Simulation summary

Crystal	Symmetry	Case	Theory	⟨d(O–C)⟩ over 2 C neighbors of the defect O [angstrom]	Total spin magnetic moment [Bohr magnetons]
C	Fd-3m	O on C's site next to Sn on C's site, charge 0, Cs symmetry	r2SCAN	1.395	0